{"formula": "hexagonal cesium tetragermanate", "sg": "P63/m", "xc": "r²SCAN", "calculated density [g/cm³]": 5.15, "energy relative to competing phases [meV/atom]": -6, "energy of cohesion [eV atom⁻¹]": 4.69}
{"formula": "Tl4Ru4O13", "sg": "Pmma", "xc": "r²SCAN", "formation enthalpy [eV atom⁻¹]": -1.1}
{"formula": "monoclinic ReV8RuCu6O32", "sg": "C2/m", "xc": "r2SCAN+U+rVV10", "remark": "the magnetic order is undecided", "site magnetic moment (max.) [μB]": 1.42, "Js [T]": 0.02, "modulus of the electron spin polarization P(EF) [%]": 97, "ferromagnetic stabilization energy relative to the lowest competing magnetic order [meV per magnetic atom]": -0.8}
{"formula": "tetragonal AlNi3Fe2", "sg": "P4/mmm", "case": "H interstitial", "xc": "r²SCAN", "binding energy of a single interstitial H atom [eV]": -0.17, "relaxation volume of one H interstitial [Å^3]": 2.1, "change in the cell's net magnetic moment due to a single hydrogen interstitial [μB]": 0.08, "net magnetic moment reduction caused by one added H atom [μB]": -0.08}
{"formula": "rhombohedral ReCu2Cl6", "sg": "R-3", "xc": "r2SCAN+rVV10", "site magnetic moment (max.) [μB]": 1.72, "Js [T]": 0.00, "ferromagnetic stabilization energy relative to the lowest competing magnetic order [meV per magnetic atom]": -25}
{"formula": "PbSm2ZrO7", "sg": "Pmm2", "xc": "r²SCAN", "calculated density [g/cm³]": 7.69}
{"formula": "monoclinic barium platinate", "sg": "C2/m", "xc": "HSE06", "computed bandgap [eV]": 3.5}
{"formula": "rhombohedral RuSc6LiI12", "sg": "R-3", "xc": "r2SCAN+rVV10", "G [GPa]": 17, "Young's modulus E [GPa]": 41}
{"formula": "orthorhombic Au4SmSi2(131) surface", "sg": "Cmmm", "xc": "r²SCAN", "surface formation energy [J/m2]": 1.0}
{"formula": "tetragonal BaC2", "sg": "I4/mmm", "xc": "HSE06", "computed lowest direct bandgap [eV]": 3.47}
{"formula": "monoclinic SnKPS4", "sg": "P21", "xc": "r²SCAN", "computed bandgap [eV]": 2.3}
{"formula": "LaPd2Pb", "sg": "Fm-3m", "case": "(210) surface", "xc": "r²SCAN", "surface formation energy [J/m2]": 0.8}
{"formula": "orthorhombic NiLu", "sg": "Cmcm", "xc": "r²SCAN", "calculated density [g/cm³]": 10.48, "energy relative to competing phases [meV/atom]": -45, "energy of cohesion [eV atom⁻¹]": 4.91, "density of states at the Fermi level [per eV per atom]": 0.63}
{"formula": "orthorhombic Y5Ge4", "sg": "Cmce", "xc": "r²SCAN", "formation enthalpy [eV atom⁻¹]": -1.0}
{"formula": "La6Ce3N10", "sg": "R-3m", "xc": "r²SCAN", "net magnetization [Bohr magnetons per atom]": 0.0}
{"formula": "tetragonal PbPd5RhMg5(001) surface", "sg": "P4/mmm", "xc": "r²SCAN", "surface formation energy [J/m2]": 0.7}